r²SCAN run on Sc solute atom at the Σ9 (221) symmetric tilt grain boundary about the [11̄0] axis in body-centred cubic Mo, replacing the most tightly squeezed molybdenum atom, one solute atom for every 0.89 nm² (remark: this method missed its lab check) finished: segregation energy from substitutional solution in bulk molybdenum (negative when the solute is bound) = 0.60 eV